DFT results

With LDA, we obtain for the (11-20) surface of Li2BaCaP2 (P-3m1) (11.0 Å film) a calculated smallest direct gap of 1.016 eV.
Calculations on the (101) surface of U3Si (I4/mcm) (9.7 Å film) with PBEsol yield a surface energy of 1.9 J m⁻².